Calculated properties

- Cr2FeAl in F-43m: PBEsol (remark: doubtful) frequency of the lowest Γ-point optical mode (negative values denote imaginary frequencies) 183.6 1/cm
- Hf2SSe5Sn in Cm: SevenNet-0+D3(BJ) (machine-learned potential) frequency of the lowest Γ-point optical mode (negative values denote imaginary frequencies) 39.10 1/cm
- N2OZr2 in I4/mmm: SevenNet-0 (machine-learned potential) frequency of the lowest Γ-point optical mode (negative values denote imaginary frequencies) 137.9 1/cm
- CoNiZr2 in P21/m: EAM (force field) (remark: doubtful: it relaxed to a cell whose proportions differ from the given one's by over 8%) frequency of the lowest Γ-point optical mode (negative values denote imaginary frequencies) 43.94 1/cm
- BiHf2SbTi2 in I4mm: SevenNet-0 (machine-learned potential) frequency of the lowest Γ-point optical mode (negative values denote imaginary frequencies) 51.30 1/cm
- Pd4Au3Al in I4/mmm: PBEsol frequency of the lowest Γ-point optical mode (negative values denote imaginary frequencies) 88.72 1/cm
- CsK2Cl3 in Immm: PBEsol frequency of the lowest Γ-point optical mode (negative values denote imaginary frequencies) 52.83 1/cm
- Au8InSn2 in C2/m: PBEsol frequency of the lowest Γ-point optical mode (negative values denote imaginary frequencies) 31.19 1/cm